With PBEsol, we obtain for a MgNbAl2(212) slab [P4/mmm] a surface energy per unit area of 1.45 J m-2.

With r2SCAN, we obtain for a ScIrTe(331) slab [F-43m] a surface energy per unit area of 1.24 J m-2.

With r2SCAN, we obtain for an Ag2MoO4(101) slab [Fddd] a surface energy per unit area of 0.35 J m-2.

Calculations on the (010) surface of Na3Ba2Th3F18 [Cm] with r²SCAN+rVV10 yield a surface energy per unit area of 0.90 J m-2.

With r²SCAN+U, we obtain for a SrNi2V2O8(0001) slab [R-3] a surface energy per unit area of 0.50 J m-2.

With r2SCAN, we obtain for the (112) surface of Fe4B [P-421c] a surface energy per unit area of 2.20 J m-2.

Calculations on a B2SO6(010) slab [Cc] with r²SCAN+rVV10 yield a surface energy per unit area of 0.39 J m-2.

With r2SCAN, we obtain for the (01-15) surface of BaSr3Te2Se2 [R3m] a surface energy per unit area of 0.48 J m-2.